C on O's site in HfO2 in Pca21 (on the O site with 3 Hf neighbours at a mean 2.10 Å, net spin 1 μB at charge +1 and 0 μB at charge 0, in a metastable form at charge +1) was studied in DD-r²SCAN (remark: such values missed their lab check), where its vertical emission energy if radiative (electron capture at charge +1) equals 2.22 eV, its vertical photoionization energy (electron release from charge 0) equals 4.57 eV, its vertical emission energy if radiative (hole capture at charge 0) equals 2.30 eV and its vertical photoionization energy (hole release from charge +1) equals 4.65 eV.
Within DFT-r2SCAN, Se on O's site in beta-Ga2O3 in C2/m (on the O site with 3 Ga neighbours at a mean 1.91 Å, net spin 1 μB at charge +1 and 0 μB at charge 0) (remark: one charge is never the lowest (negative U); such energies were too low in their lab check) is found to have a vertical emission energy if radiative (electron capture at charge +1) of 1.39 eV.
Within DFT-r2SCAN, the point defect N<sub>O</sub> in α-Al<sub>2</sub>O<sub>3</sub> in No. 167 (spin magnetic moments of 1 and 0 μB in charge states +2 and +1, respectively) (remark: the spin is unsure; such energies were too low in their lab check) is found to have a vertical emission energy if radiative (electron capture at charge +2) of 5.06 eV and a vertical photoionization energy (hole release from charge +2) of 2.09 eV.